DFT results

r2SCAN+rVV10 predicts that P4/nmm SmSF (001) on Fm$\bar{3}$m SnTe (100) has an ideal work of separation of 0.380 J m⁻², a shortest interatomic distance across the interface of 3.07 angstrom and a dipole potential step across the interface of 0.357 eV.